Calculated properties

Calculations on neutral Se on the S site (site 1 of 5) in ordered MoS₁.₂₅Se₀.₇₅ (#156) (supercell size: 36 atoms) with r2SCAN+D3(BJ) (remark: doubtful: the result may have an error that comes from the set-up or the analysis) yield an average outward breathing displacement of the defect's nearest neighbours of 0.045 Å.
With GGA-PBEsol, we obtain for the neutral K vacancy (20-fold site) in K₃YbV₂O₈ (#164) (supercell size: 28 atoms) (remark: doubtful) an average outward breathing displacement of the defect's nearest neighbours of 0.004 Å and a greatest distance moved by any host atom of 0.094 Å.
Calculations on the neutral Cu vacancy in Cu₂SiTe₄ (#121) (supercell size: 35 atoms) with r²SCAN yield an average outward breathing displacement of the defect's nearest neighbours of -0.153 Å and a greatest distance moved by any host atom of 0.164 Å.
With r²SCAN, we obtain for the neutral Au vacancy in SrAuZn₃ (#107) (supercell size: 25 atoms) an average outward breathing displacement of the defect's nearest neighbours of -0.086 Å and a greatest distance moved by any host atom of 0.385 Å.
Calculations on the neutral Ag vacancy in Rb₂AgBr₃Cl (#38) (supercell size: 28 atoms) with r²SCAN yield an average outward breathing displacement of the defect's nearest neighbours of 0.477 Å and a greatest distance moved by any host atom of 0.543 Å.
With r²SCAN, we obtain for the neutral Ni vacancy (next to 11 Ni and 1 Si) in Ni₈Si (#139) (supercell size: 27 atoms) an average outward breathing displacement of the defect's nearest neighbours of -0.022 Å and a greatest distance moved by any host atom of 0.051 Å.
With r²SCAN, we obtain for neutral P on the Al site (6-fold site) in Ba₅Al₅P (#187) (supercell size: 44 atoms) an average outward breathing displacement of the defect's nearest neighbours of 0.004 Å and a greatest distance moved by any host atom of 0.383 Å.
Calculations on the neutral Mo vacancy (site 2 of 2) in VMo₂NbS₈ (#8) (supercell size: 24 atoms) with rVV10 (remark: doubtful: the cell, or its vacuum, may be too small for this result) yield an average outward breathing displacement of the defect's nearest neighbours of 0.118 Å and a greatest distance moved by any host atom of 0.662 Å.
Calculations on the neutral Si vacancy (site 2 of 2) in SrLaRu₂Si₂ (#99) (supercell size: 24 atoms) with r²SCAN yield an average outward breathing displacement of the defect's nearest neighbours of 0.062 Å and a greatest distance moved by any host atom of 0.105 Å.
With r2SCAN+rVV10, we obtain for a neutral Mo vacancy (site 1 of 2) in TaMo2ReSe8 (Pmm2) (24-atom cell) an average outward breathing displacement of the defect's nearest neighbours of 0.029 Å and a greatest distance moved by any host atom of 0.142 Å.
With r²SCAN, we obtain for the neutral O vacancy (site 6 of 9) in La₂Y₂Sc₂O₉ (#8) (supercell size: 30 atoms) an average outward breathing displacement of the defect's nearest neighbours of 0.093 Å and a greatest distance moved by any host atom of 0.221 Å.
With r2SCAN+rVV10, we obtain for the neutral O vacancy (site 6 of 6) in CdSnO₂ (#6) (supercell size: 24 atoms) an average outward breathing displacement of the defect's nearest neighbours of -0.261 Å and a greatest distance moved by any host atom of 0.283 Å.
With HSE, we obtain for the neutral O vacancy (site 2 of 4) in Ti₃GeO₈ (#3) (supercell size: 24 atoms) an average outward breathing displacement of the defect's nearest neighbours of -0.071 Å and a greatest distance moved by any host atom of 0.639 Å.
Calculations on the neutral Hf vacancy in ordered Hf₀.₅Ti₀.₅O₂ (#30) (supercell size: 24 atoms) with GGA-PBEsol yield an average outward breathing displacement of the defect's nearest neighbours of 0.171 Å and a greatest distance moved by any host atom of 0.359 Å.
With r²SCAN, we obtain for a neutral Hg vacancy (site 5 of 5) in Hg5ZnTe6 (P3m1) (48-atom cell) an average outward breathing displacement of the defect's nearest neighbours of -0.252 Å and a greatest distance moved by any host atom of 0.273 Å.
With r²SCAN, we obtain for the neutral Si vacancy (next to 3 Ge and 1 Si) in Ge₃Si₄C₃ (#8) (supercell size: 30 atoms) an average outward breathing displacement of the defect's nearest neighbours of -0.279 Å and a greatest distance moved by any host atom of 0.426 Å.